Q: What does DFT (r2SCAN) give for Ni5Zn2SiB2 in P4/mbm?
A: The volume is 10 Å³ per atom.

Task: estimate the hybrid DFT (HSE06) result for Ga₄Ge₃O₁₂ in C2/m.
Answer: volume 10 Å³ per atom

Q: What does DFT (r2SCAN) give for the Al₃FeNbSc(101̄0) surface in P3̄m1?
A: The electron work function is 3.8 eV.

Task: estimate the DFT (r2SCAN) result for BiO₂Sc in R3̄m.
Answer: shear elastic modulus 46 GPa and Young's modulus 125 GPa

Q: What does DFT (r2SCAN) give for FeN₂W in P6₃/mmc?
A: The mass density is 11.35 g cm⁻³, the formation energy ΔE_cp relative to the most competing phases is 78 meV per atom and the N(E_F) is 0.22 per eV per atom.

Task: estimate the DFT (r2SCAN) result for Ag₇Au₁₁In₂ in P3̄m1.
Answer: shear elastic modulus 24 GPa and Young's modulus 67 GPa

Task: estimate the DFT (r2SCAN) result for LiMoP in Pmmn.
Answer: total magnetic moment per atom 0.0 μB per atom

Q: What does DFT (r2SCAN) give for Bi₅CaY₄ in I4/m?
A: The shear elastic modulus is 27 GPa and the Young's modulus is 69 GPa.

Q: What does r²SCAN+rVV10 give for In₂SbSe₂ in C2/m?
A: The volume is 28 Å³ per atom.

Task: estimate the DFT (r2SCAN) result for Bi₇CaLa₇O₃₂Te in P2.
Answer: calculated bandgap energy 1.4 eV

Q: What does DFT (r2SCAN) give for Fe2Pt in I4/mmm?
A: The energy of the lowest non-ferromagnetic order relative to the ferromagnetic state is 14 meV per magnetic atom.

Task: estimate the r²SCAN+rVV10 result for AgCs₃P₂Rb₂ in P6₃/mmc.
Answer: formation energy from the elements -0.4 eV/atom